interstitial H at the IrAl(110)/O-terminated α-quartz SiO2(0001) interface, one solute atom per 1.27 nm², matched at 10:6 surface cells, rotated by 0°, SiO2 strained by 1.4% and -0.6% by r²SCAN (remark: not checked against measurements; an idealized interface, with no sites tried inside the SiO2; the partner has distorted; the host has moments that may be an artifact; the fracture surfaces are metastable; the conductor would break within itself first; the bare oxygen-rich face may have a lower form) → EFS^seg, bulk IrAl interstitial site to IrAl fracture surface (negative if bound) -2.56 eV